{"compound": "ZnSc2S2Se2", "space_group": "Cmm2, orthorhombic", "system": "in the ZnAl2S2Se2 lattice", "method": "DFT (LDA)", "lowest ω_opt(Γ) (< 0 if imaginary) [cm⁻¹]": 16.12}
{"compound": "MnFe2Co4Ni5", "space_group": "Pmm2, orthorhombic", "method": "MEAM (force field)", "lowest ω_opt(Γ) (< 0 if imaginary) [cm⁻¹]": 97.51}
{"compound": "Cd3SSeTe", "space_group": "I4mm, tetragonal", "method": "PET-OMat-S (machine-learned potential)", "lowest ω_opt(Γ) (< 0 if imaginary) [cm⁻¹]": -43.04}
{"compound": "ordered W0.5Mo0.5Se2", "space_group": "P-6m2, hexagonal", "system": "biaxial ε∥ = +1.2%, (0001) plane", "method": "GFN1-xTB (tight binding)", "lowest ω_opt(Γ) (< 0 if imaginary) [cm⁻¹]": 19.26}
{"compound": "NiAs-type MgTe", "space_group": "P63/mmc, hexagonal", "system": "biaxial ε∥ = -1%, (10-10) plane", "method": "DFT-PBEsol", "lowest ω_opt(Γ) (< 0 if imaginary) [cm⁻¹]": 96.70, "average electronic part of the relative permittivity": 9.039, "long-wavelength refractive index n∞ averaged over polarisation directions": 3.006}
{"compound": "ordered PbHf0.5Ti0.5O3", "space_group": "P4mm, tetragonal", "method": "DFT-PBEsol", "lowest ω_opt(Γ) (< 0 if imaginary) [cm⁻¹]": -65.08, "average electronic part of the relative permittivity": 6.777, "long-wavelength refractive index n∞ averaged over polarisation directions": 2.603}
{"compound": "Nb2MoWFe8", "space_group": "P3m1", "method": "PET-OMat-S (machine-learned potential)", "lowest ω_opt(Γ) (< 0 if imaginary) [cm⁻¹]": 83.24}
{"compound": "ordered Sn0.25Si0.75", "space_group": "R3m, rhombohedral", "system": "+3% axial strain in the [0001] direction", "method": "GFN1-xTB (tight binding)", "lowest ω_opt(Γ) (< 0 if imaginary) [cm⁻¹]": 64.27}